| formula | symmetry | case | functional | remark | result | experimental value |
|---|---|---|---|---|---|---|
| orthorhombic ZrTiO₄ (zirconium titanate) | Pmmm, No. 47 | ε_[001] = +2%, uniaxial | DFT-PBE | - | volume 12 Å³/atom | - |
| GeSiS4 | I-4 | +3% uniaxial strain along [001], other dimensions held | DFT-PBE | - | lowest optical phonon at the zone centre (negative if imaginary) 95.90 cm⁻¹ | - |
| tetragonal TiPdZn₂ | P4/mmm, No. 123 | +1.6% biaxial strain parallel to (100), zero out-of-plane strain | DFT-PBEsol | - | density of states within about 0.2 eV of the Fermi level 0.845 states/eV per atom; mean Fermi velocity 3.381 10⁵ m/s; energy relative to the unstrained cell 5.827 meV/atom; mean in-plane stress, positive in tension 4.251 GPa | - |
| monoclinic SnGa₄Se₇ | Pc, No. 7 | ε_[001] = -0.5%, uniaxial | DFT (r2SCAN) | - | longest distance from Sn to its first shell of neighbours 3.089 Å; mean transverse strain 0.106 % | - |
| tetragonal Lu₂CoAl₈ | P4/mmm, No. 123 | - | DFT-PBE | - | density of states within about 0.4 eV of the Fermi level 0.315 states/eV per atom | - |
| cubic Ge₅SiN₈ | F-43m, No. 216 | ε_[001] = +0.5%, uniaxial | DFT (LDA) | - | hole mass (harmonic mean over directions) 0.713 m_e | - |
| InP (indium phosphide) | - | - | PBEsol+D3(BJ) | - | calculated smallest direct gap 0.714 eV | band gap 1.35 eV (300 K) |
| orthorhombic La₁₁Ni₄Hg₉ | Cmmm, No. 65 | - | DFT-PBE | - | formation energy -0.5 eV/atom | - |
| trigonal WSSe | P-3m1, No. 164 | under biaxial strain of -2% in the (0001) plane | PBE+D3(BJ) | - | lattice constant a 3.150 Å; lattice constant c 25.08 Å; density 9.090 g/cm³; mean distance to the nearest neighbour 2.440 Å; shortest distance from Se to its first shell of neighbours 2.519 Å; longest distance from Se to its first shell of neighbours 2.519 Å | - |
| tetragonal CdAl₂O₄ (cadmium aluminate) | I-4, No. 82 | at 4 GPa | DFT (r2SCAN) | - | calculated band gap 3.5 eV | - |
| CoV2RuO6 | R3 | +1% biaxial strain in the (0001) plane | MACE-MPA-0 (machine-learned potential) | - | volume 11 Å³/atom | - |
| TlNbS3 | Pnma | - | MACE-MPA-0 (machine-learned potential) | doubtful: it relaxed to a cell whose proportions differ from the given one's by over 8% | bulk modulus 29 GPa | - |